* amorphous InGaZnO4 (cooled at 3 K/ps), O atom (bonded to 1 In, 1 Ga and 1 Zn at 1.83 to 2.21 Å), defect-free, quenched sample 7: LAK on r2SCAN geometries (remark: such values missed their lab check; a learned potential made the glass) quadrupole coupling C_Q of ¹⁷O 3.15 MHz